DFT results

We ran HSE on Zr_La (site 3 of 3) in BaLa5Sb6 in C2/m (substituted fraction x = 1/15) and found that its substitution energy is 1.1 eV.
When a two-dimensional crystal of Mn2GeI6 in P-31m (1-layer) is calculated with r²SCAN (remark: not the ground state), the net magnetization is 1.1 μB/atom.